1. hexagonal Mg2RuSi (P63/mmc): r²SCAN avg. Bader vol. (Mg) 6.5 Å³, avg. Bader vol. (Ru) 34.1 Å³, avg. Bader vol. (Si) 20.1 Å³
2. tetragonal Sc5Mg2RuIr2 (P4/mbm): r²SCAN R at λ = 450 nm 48 %, R at λ = 550 nm 52 %, R at λ = 633 nm 58 %, R at λ = 650 nm 59 %
3. BaCu3GaS4 (P3221): r²SCAN in-plane (ab) electron effective mass 0.20 m0, effective electron mass in the c direction 0.21 m0
4. rhombohedral RbNa3(NO3)4 (R32): r²SCAN shifted to the HSE06 gap ordinary index no at 589 nm (E ⊥ c) 1.64, RI at 589 nm (along c) 1.36
5. cubic CoNiZnGe (F-43m): r²SCAN rigidity modulus 69.0 GPa, tensile modulus 182 GPa, Poisson ratio 0.32, mass density 8.97 g/cm3, modulus of hydrostatic compression 169 GPa, universal elastic anisotropy (AU) 0.85
6. orthorhombic Y10Si17 (Imm2): r²SCAN number of electrons in occupied 4d states per Y atom 2.3, occupied Y 4d band center relative to the Fermi level -2.61 eV, number of electrons in occupied 3p states per Si atom 2.9, occupied Si 3p band center relative to the Fermi level -3.70 eV
7. trigonal KYZnCl6 (P-31c): r²SCAN+rVV10 number of electrons in occupied 3p states per K atom 6.0, mean energy of the filled potassium 3p states measured from the valence band edge -10.83 eV, number of electrons in occupied 4d states per Y atom 1.6, number of electrons in occupied 3d states per Zn atom 10, mean energy of the filled zinc 3d states measured from the valence band edge -4.53 eV, number of electrons in occupied 3p states per Cl atom 5.6
8. orthorhombic CaAu2Al5 (Immm): r²SCAN 44 component of the elastic stiffness tensor in Voigt notation 49.5 GPa, 55 component of the elastic stiffness tensor in Voigt notation 44.0 GPa, 66 component of the elastic stiffness tensor in Voigt notation 48.9 GPa
9. tetragonal Rh4Ir5 (I4/mmm): r²SCAN dNN(Ir–Ir) 2.68 Å, dNN(Rh–Rh) 2.69 Å, nearest-neighbour bond length d(Rh–Ir) 2.70 Å
10. rhombohedral Sr4TeS3 (R-3m): r²SCAN+rVV10 ratio of bulk to shear moduli (K/G) 1.52, longitudinal sound velocity vL 4.76 km/s, transverse elastic wave velocity vt 2.82 km/s, average sound velocity 3.12 km/s, Debye temperature (ΘD) 301 K, lower limit of lattice thermal conductivity 0.61 W/m·K
11. rhombohedral Ba8PN3I4 (R-3m): r²SCAN+rVV10 nearest-neighbour bond length d(Ba–N) 2.83 Å, nearest-neighbour bond length d(Ba–P) 3.06 Å, nearest-neighbour bond length d(Ba–I) 3.52 Å
12. LiTlBr4 (I-4): r²SCAN+rVV10 number of electrons in occupied 6s states per Tl atom 1.1, mean energy of the filled thallium 6s states measured from the valence band edge -5.65 eV, number of electrons in occupied 6p states per Tl atom 1.4, number of electrons in occupied 4p states per Br atom 5.4, mean energy of the filled bromine 4p states measured from the valence band edge -1.18 eV
13. SrMgAgSi2 (I-4m2): r²SCAN dNN(Si–Si) 2.36 Å, nearest-neighbour bond length d(Ag–Si) 2.69 Å, nearest-neighbour bond length d(Mg–Si) 2.69 Å, nearest-neighbour bond length d(Sr–Si) 3.31 Å
14. monoclinic SnIr2Te6 (C2/m): r²SCAN+rVV10 EFG Vzz (Sn) -11.4 ×10²¹ V/m², tin electric field gradient (EFG) asymmetry parameter 0.36
15. orthorhombic K7NbP4 (Pmn21): r²SCAN+rVV10 enthalpy of formation -0.59 eV atom⁻¹
16. monoclinic MgVP4O12 (C2/c): r²SCAN+U me* 0.53 m0
17. tetragonal MoMn2Ni9 (P4/mmm): r²SCAN enthalpy of formation -0.13 eV atom⁻¹
18. rhombohedral MgAlC (R-3m): r²SCAN+rVV10 hyperbolic bandwidth 0.00 eV, mean ε2 over 800–2500 nm (interband only, no Drude term) 19
19. RbTl2TaSe4 (I-42m): r²SCAN+rVV10 computed direct band gap 2.54 eV, computed SOC-corrected band gap 2.24 eV
20. Na2CrO4·4H2O (P21/c): r²SCAN cell volume per atom 10.4 Å^3/atom
21. orthorhombic Mg2FePt5 (Pbam): r²SCAN net magnetization 0.00 μB per atom
22. tetragonal MnZn2Ga (P4/mmm): r²SCAN net magnetization 0.78 μB per atom
23. MgPd3Au (C2/c): r²SCAN worst-axis resistivity scaling figure of merit ρ0 × λ 22.9 ×10⁻¹⁶ Ω m²
24. RbNaIn2I6 (R3): r²SCAN+rVV10 enthalpy of formation -0.94 eV atom⁻¹